{"formula": "rhombohedral Ge5S2Se2Te", "sg": "No. 160", "xc": "r2SCAN", "V/N [Å³/atom]": 24}
{"formula": "cubic Zn4OTe3", "sg": "No. 215", "xc": "TM", "V/N [Å³/atom]": 23}
{"formula": "tetragonal TiMoN", "sg": "No. 129", "xc": "r2SCAN", "V/N [Å³/atom]": 12}
{"formula": "tetragonal YLuAgO2", "sg": "No. 107", "xc": "r2SCAN", "V/N [Å³/atom]": 18}